tetragonal SrTiO3 (space group I4/mcm), Co on Ti's site, charge -1, spin 2, about C1 symmetry, nucleus: Ti with 6 O at 1.84 to 2.04 Å, 3.87 Å from the atom with the most spin, mean of 3 alike / HSE (remark: not checked against measurements; the ground state is unsure; some of the distortion may be the host's own) / nuclear quadrupole coupling constant C_Q of ⁴⁷Ti: -10.6 MHz / electric field gradient asymmetry parameter: 0.37